Ag1 Ga1 Zr2 (#25)
functional: PET-MAD-S 1.6 (machine-learned potential)
remark: doubtful
lowest optical phonon at the zone centre (negative if imaginary): 15.89 cm⁻¹

Cu2 La1 Mg1 (#225)
functional: HSE06
lowest optical phonon at the zone centre (negative if imaginary): 54.38 cm⁻¹

Al3 Ga1 N2 P2 (#6)
functional: LDA
hole mass (harmonic mean over directions): 0.414 m_e

Ir1 Nb1 Ta2 (#225)
functional: HSE06
density of states within about 0.2 eV of the Fermi level: 0.217 states/eV per atom
mean Fermi velocity: 3.990 10⁵ m/s

Au2ZrP2 (P-3m1)
functional: PBEsol
calculated band gap: 0.00 eV

Cu2 Ge1 Hg1 S1 Se1 Te2 (#8), ε_[001] = -1.2%, uniaxial
functional: LDA
density of states within about 0.2 eV of the Fermi level: 0.093 states/eV per atom
energy relative to the unstrained cell: 0.735 meV/atom
uniaxial stress, positive in tension: -0.830 GPa

CdZn4Se4Te (Imm2), at 0.5 GPa
functional: Stillinger-Weber (force field)
lowest optical phonon at the zone centre (negative if imaginary): 49.54 cm⁻¹

Al2 Au1 Ni1 (#160)
functional: PBEsol+DMFT
largest lasting moment of a d shell in the paramagnet: 0.117 μB
largest instantaneous moment of a d shell: 0.969 μB
mass enhancement of the quasiparticles: 1.302

Ge4 Pb1 Sn1 (#156)
functional: PBEsol
remark: metallic, and in good metals electrons carry most of the heat; the lattice part leaves out scattering by electrons, so may be too high
lowest optical phonon at the zone centre (negative if imaginary): 32.14 cm⁻¹
mean lattice thermal conductivity at 300 K: 9.355 W/(m K)
lattice thermal conductivity across the c axis at 300 K: 10.23 W/(m K)
lattice thermal conductivity along the c axis at 300 K: 7.607 W/(m K)
mean lattice thermal conductivity at 300 K with a single isotope of each element: 9.745 W/(m K)

PdSnIn2 (Cmmm)
functional: optB88-vdW
density of states within about 0.2 eV of the Fermi level: 0.532 states/eV per atom
mean Fermi velocity: 7.567 10⁵ m/s

As1 Ba1 Lu1 O6 Sr1 (#216)
functional: r²SCAN
highest zone-centre vibration of the computed cell: 771.7 cm⁻¹

AlIn3 (P63/mmc)
functional: HSE06
remark: doubtful: the cell and its end members may not have kept one structure
energy of mixing from Al and In in the P63/mmc structure: 113.2 meV/atom

B4P2AsSb (Pmm2), at 5 GPa
functional: HSE06
calculated smallest direct gap: 1.421 eV

Cu4 Zn1 Zr1 (#216)
functional: PET-OMat-S (machine-learned potential)
longitudinal speed of sound in a polycrystal: 4.892 km/s
transverse speed of sound in a polycrystal: 2.533 km/s
elastic Debye temperature: 351.2 K

C6 Ta3 Ti1 V2 (#99)
functional: PET-OMat-S (machine-learned potential)
remark: without LO-TO splitting
highest zone-center phonon: 703 cm⁻¹

ScBr2I (C2/m)
functional: r²SCAN+D3(BJ)
electron effective mass: 1.27 electron masses